Q: What does rev-vdW-DF2 give for N/Ti-terminated TiN(100) with adsorbed CH₃NH₂ (remark: this method missed its lab check)?
A: The adsorption energy (negative if bound) is -1.02 eV and the formation energy (against CH4(g), NH3(g) and H2(g)) is 0.02 eV.

Q: What does PBEsol give for migration of the W interstitial in ZrHfO₄ in Pc, No. 7 (an ordered alloy, path: the lowest for long-range travel along one line, charge +2) (remark: a rival form or path lies close; not checked against measurements)?
A: The lowest principal value of the saddle's elastic dipole less the ground state's orientation average (positive if it expands the crystal) is -26.7 eV, the middle principal value of the saddle's elastic dipole less the ground state's orientation average (positive if it expands the crystal) is 0.4 eV and the highest principal value of the saddle's elastic dipole less the ground state's orientation average (positive if it expands the crystal) is 10.1 eV.

Q: What does r²SCAN + T-matrix give for a Ge_C center in 3C-SiC (charge state +2, 2 unpaired electrons) (remark: not checked against measurements; the defect's scattering is probably a little low; a weak resonance can come from the cell's size; leaves out scattering by the defect's spin or reorientation; rough, as its electronic state depends on the k-points)?
A: The resonant phonon-scattering frequency is 4.6 THz.

Task: estimate the r²SCAN+rVV10 result for Al/F co-substituted rutile TiO₂ (1 Ti-site Al and 1 O-site F per 8 f.u.) (lowest-energy configuration found, (110) film epitaxially strained to MoO₂, space group P1, axes of the ideal rutile cell with a ≤ b) (remark: not checked against measurements; the cell is polar, so this may be a frozen ferroelectric's response; undoped rutile TiO2 comes out much too soft; includes local shifts around the defects).
Answer: ionic polarization from formal charges 11.2 μC/cm²

Q: What does PBEsol give for Pt₃Nb in Pmmn, No. 59 (r2SCAN-relaxed structure, a < c < b)?
A: The ballistic conductance per area (across the (001) plane) is 0.329 ×10¹⁵ S/m², the ballistic conductance per area (across the (100) plane) is 0.559 ×10¹⁵ S/m², the ballistic conductance per area (across the (010) plane) is 0.574 ×10¹⁵ S/m², the ballistic conductance per area (across the (110) plane) is 0.568 ×10¹⁵ S/m², the ballistic conductance per area (across the (101) plane) is 0.487 ×10¹⁵ S/m² and the ballistic conductance per area (across the (011) plane) is 0.475 ×10¹⁵ S/m².

Task: estimate the r²SCAN+rVV10 result for HCOOH adsorbed on α-quartz SiO2(0001) with 9.7 geminal silanols per nm² (coverage 0.70 per nm², intact).
Answer: deformation energy of the surface 0.64 eV, deformation energy of the adsorbate 0.12 eV, interaction energy of the deformed adsorbate and surface -1.39 eV, nonlocal dispersion term of the adsorption energy -0.13 eV, zero-point energy change on adsorption 0.05 eV and highest harmonic wavenumber of the adsorbate 3059 cm-1

Task: estimate the optB88-vdW//rev-vdW-DF2 result for COOH* → CO* + OH* on the Ni/Si-terminated NiSi(010) surface (b < a < c) (remark: the same calculation in rev-vdW-DF2 missed its lab check; the saddle is mainly another motion than the bond's breaking).
Answer: activation barrier from the adsorbed reactant 0.60 eV

Task: estimate the r²SCAN-D4//PBE0-D3(BJ) result for the gas-phase reaction SnHEt3 → SnEt3 + H.
Answer: bond dissociation enthalpy at 298 K 302.7 kJ/mol